Ca3Ag2Ga (Cmmm, no. 65) by r2SCAN => electronic DOS in a window of about ±0.2 eV centered on the Fermi energy 0.511 states/eV per atom, direction-averaged Drude plasma frequency 4.395 eV, direction-averaged ρλ 17.55 10⁻¹⁶ Ω m²
Mg2SnSiN4 (I-42m), -4.5% uniaxial strain along [100], other dimensions held by HSE06 => calculated bandgap energy 3.0 eV
Au2Cu3 (I4/mmm, no. 139), P = 3 GPa by r2SCAN-L => electronic DOS in a window of about ±0.2 eV centered on the Fermi energy 0.288 states/eV per atom
ordered SrSe0.25Te0.75 (Cmmm, no. 65) by PET-OMat-S (machine-learned potential) => V/N 36 A^3/atom
ReMo2S5Te (Cm, no. 8) by revTPSS => electronic DOS in a window of about ±0.4 eV centered on the Fermi energy 0.492 states/eV per atom
NbInO2 (R-3m, no. 166) by r2SCAN => V/N 14 A^3/atom
YHfZr2N (P4/mmm) by MS2 (remark: doubtful: it includes the strain energy of another functional's geometry) => formation enthalpy -0.6 eV/atom
RuRh2Pt (I4/mmm, no. 139) by MACE-MPA-0 (machine-learned potential) (remark: without LO-TO splitting) => highest Γ-point phonon frequency 176 cm⁻¹
MnCoNiZn (F-43m) by PBEsol => min. optical phonon freq. at Γ (imag. as negative) 218.0 cm⁻¹
Ta2Nb2Pt (Cm, no. 8), +1.2% uniaxial strain parallel to [010] by SevenNet-l3i5 (machine-learned potential) (remark: without LO-TO splitting) => highest Γ-point phonon frequency 180 cm⁻¹
VNi2Al2Ga (I4/mmm, no. 139) by PBEsol => formation enthalpy -0.5 eV/atom
SeS2 (C2) by rev-vdW-DF2 (remark: doubtful: it relaxed to a cell whose proportions differ from the given one's by over 8%) => V/N 24 A^3/atom
WCo2B4 (Immm, no. 71) by LDA => V/N 8 A^3/atom
ScGa4N5 (I4/m) by PBEsol (remark: without LO-TO splitting) => highest Γ-point phonon frequency 636 cm⁻¹
GaNbO4 (I-4, no. 82) by r2SCAN (remark: doubtful) => me* 0.81 m₀
Mg3Zr4Al (P4/mmm) by optB86b-vdW => formation enthalpy 0.0 eV/atom